Calculated properties

When Ga3InAu4Hf4 [P-43m] (at a pressure of 3 GPa) is calculated with r2SCAN meta-GGA (remark: without LO-TO splitting), the highest Γ-point phonon frequency is 201 cm-1. We ran DFT (PBEsol) on AlTi2HfC4 [Pmmm] (at the lattice parameters of HfZr2AlC4) and found that its ρ(300 K) is 55.0 μΩ-cm. We ran optB88-vdW on Au3RbSi [R3m] (ε_biax = +1.5% in the (11-20) plane, all other strains zero) and found that its energy difference ΔE with respect to the unstrained lattice is 4.782 meV per atom and its average in-plane stress (tensile positive) is 2.061 GPa. When In2Rh [I4/mcm] is calculated with r2SCAN meta-GGA (remark: doubtful: the cell's symmetry or starting geometry may have kept it from a lower structure), the density of states N(E) averaged over approximately EF ± 0.4 eV is 0.473 states/eV per atom. We ran DFT-LDA on alpha-GeTe (uniaxial strain ∥ [1-100]: -0.5%) and found that its frequency of the lowest Γ-point optical mode (negative values denote imaginary frequencies) is 84.48 cm-1. We ran PET-MAD-S 1.6 (machine-learned potential) on K2CdSnS4 [I-42m] (+0.5% biaxial strain in the (110) plane) and found that its energy difference ΔE with respect to the unstrained lattice is 0.221 meV per atom and its average in-plane stress (tensile positive) is 0.300 GPa. When AlGaSTe2 [Cc] is calculated with HSE06 hybrid DFT, the calculated Eg is 2.64 eV. We ran PET-MAD-S 1.6 (machine-learned potential) on C54 TiGe2 (ε_biax = +1% in the (001) plane, all other strains zero) and found that its energy difference ΔE with respect to the unstrained lattice is 1.616 meV per atom and its average in-plane stress (tensile positive) is 1.601 GPa. When Cs3F2I [P-3m1] is calculated with r2SCAN meta-GGA, the ε(0) is 8.0. When Re9CN2 [P-62m] is calculated with PET-OMAD-S (machine-learned potential), the S-wave velocity of the polycrystalline material is 3.195 km/s and the Debye temperature from elastic wave velocities is 461.3 K. We ran vdW-DF-cx on Ga2Mn2YC [P4/mmm] and found that its V/N is 13.8 A^3/atom. When LaYMo2N6 [Pm] is calculated with SCAN, the calculated Eg is 1.52 eV. When Al2RuNb [P4/mmm] is calculated with HSE06 hybrid DFT, the density of states N(E) averaged over approximately EF ± 0.2 eV is 0.322 states/eV per atom, the mean magnitude of the group velocity on the Fermi surface is 6.056 10⁵ m/s, the Hill shear modulus is 110.8 GPa, the Young's modulus E in the Hill approximation is 276.3 GPa, the c11 is 349.8 GPa and the c12 is 103.8 GPa. We ran DFT (PBEsol) on orthorhombic GaLaO3 [Pnma] and found that its longest La bond length in the first coordination shell is 2.784 angstrom. We ran r2SCAN meta-GGA on Ta4Au [I4/m] (+2% biaxial strain in the (110) plane, other dimensions held) and found that its frequency of the lowest Γ-point optical mode (negative values denote imaginary frequencies) is 88.64 cm-1. We ran DFT (PBEsol) on Ga3IrY2 [Cm] and found that its bulk modulus K is 100 GPa.